* Y substituting for Hf in a Ti3AlC(001)/monoclinic HfO2(001)/Ti3AlC(001) stack, 2.9 Å from the outermost electrode plane at interface 1, site bonded to 6 O, 7.5×10¹³ cm⁻²: LAK (remark: one site in one model; only its sign was checked against measurements) shift of the metal/oxide barrier for electrons (positive toward higher effective work function) 0.16 eV
* monoclinic hafnium(IV) oxide [P21/c], Hf-site vacancy neighboring a H interstitial, charge -1, at a 3-fold site of O, C1 symmetry, atom: the defect's O, with 1 O and 2 Hf as neighbours: r²SCAN (remark: the structure may be metastable in r2SCAN; the structure changed as it relaxed) Einstein wavenumber ν̃_E in the stiffest direction with the remaining atoms held fixed 716 1/cm, Einstein-oscillator wavenumber ν̃_E for one atom vibrating along its second-stiffest axis in an otherwise rigid lattice 552 1/cm, single-atom vibrational frequency in the softest direction with all other atoms frozen 278 1/cm